| formula | symmetry | system | method | remark | result |
|---|---|---|---|---|---|
| zinc-blende GaP | F-43m | N on P's site next to interstitial H, charge -1, atom: P with 4 Ga at 2.33 to 2.41 Å, 2.8 Å from the defect | HSE06 ΔSCF on r2SCAN geometries | such values missed their lab check, which had only other elements; one k-point can split like atoms by about 0.3 eV | P 2p core-level shift (CLS) referenced to the ideal bulk crystal -0.48 eV |
| 4H-SiC | - | P_Si–Ga_Si center, 4H polytype, charge 0, on the Si site with 4 C at 1.89 to 1.90 Å and the Si site with 4 C at 1.88 to 1.89 Å, atom: P with 4 C at 1.78 to 1.83 Å, part of the defect | r2SCAN ΔSCF | such values missed their lab check, which had only other elements | ΔEB(P 2p) relative to P_Si (q = +1) -0.49 eV; initial-state P 2p binding-energy shift with respect to the P_Si defect with charge +1 -0.50 eV; final-state contribution to the P 2p core-level shift relative to P on the Si site in charge state +1 0.01 eV |
| InP | - | V_P–N_P center, charge -1, atom: P with 4 In at 2.54 to 2.63 Å, 4.1 Å from the defect | HSE06 ΔSCF on r2SCAN geometries | such values missed their lab check, which had only other elements; one k-point can split like atoms by about 0.3 eV | P 2p core-level shift (CLS) referenced to the ideal bulk crystal -0.46 eV |